* KTeOF3 in P2_1, no. 4: r²SCAN calculated least direct gap 5.01 eV, calculated band gap with spin-orbit coupling 4.88 eV
* Cs4TlF5 in I4, no. 79: r²SCAN energy of formation -2.65 eV/atom
* C9H14Cl3HgN in Ama2: r²SCAN+rVV10 shifted to the HSE06 gap refractive index at long wavelengths 1.73, electronic permittivity 2.98, refractive index at 589 nm 1.76, birefringence at long wavelengths 0.183, birefringence at 589 nm 0.202, Abbe number 28
* CaAg2TiF8 in P2/m, no. 10: r²SCAN shifted to the HSE06 gap refractive index at long wavelengths 1.62, electronic permittivity 2.64, refractive index at 589 nm 1.66, birefringence at long wavelengths 0.076, birefringence at 589 nm 0.095, Abbe number 20
* Pd9Au2Sb in P4/mmm: r²SCAN mean Bader basin volume (Pd) 15.3 Å³, mean Bader basin volume (Au) 17.4 Å³, mean Bader basin volume (Sb) 16.4 Å³
* inverse perovskite Ba3GeO in Pnma, no. 62: r²SCAN+rVV10 electrons per atom (filled shells, O 2p) 5.3, band centre from the valence band top (filled shells, O 2p) -3.52 eV
* La5SiTe4 in I4/m, no. 87: r²SCAN+rVV10 states at Fermi level with spin-orbit coupling 0.54 per eV per atom
* ScRuPtGa in F-43m, no. 216: r²SCAN shear modulus 89.8 GPa, Young's modulus 232 GPa, Poisson ratio 0.29, density 11.3 g/cm³, hydrostatic bulk modulus 188 GPa, universal anisotropy index 0.04
* Zr2FeAg in P4/mmm: r²SCAN absorption of a small sphere in water (400 to 700 nm) 17 μm²/μm³, absorption of a small sphere in water (700 to 1350 nm) 6.4 μm²/μm³
* Sc2Au in Pnma: r²SCAN nearest neighbours (Sc–Au) 2.70 Å
* Rb2Ag2PaSe4 in C2/m, no. 12: r²SCAN+rVV10 calculated least direct gap 0.79 eV, calculated band gap with spin-orbit coupling 0.66 eV
* GaCr(BO3)2 in R-3, no. 148: r²SCAN+U mean electron mass 6.60 m_e